Li<sub>3</sub>NaCl<sub>4</sub> [#221] was studied in DFT (PBE) (remark: doubtful: it includes the strain energy of another functional's geometry), where its energy relative to the composition-weighted average of NaCl and LiCl in their Fm-3m forms equals 31.28 meV/atom.

Within DFT (PBE), LiNaCl<sub>2</sub> [#123] (remark: doubtful: it includes the strain energy of another functional's geometry) is found to have an energy relative to the composition-weighted average of NaCl and LiCl in their Fm-3m forms of 36.00 meV/atom.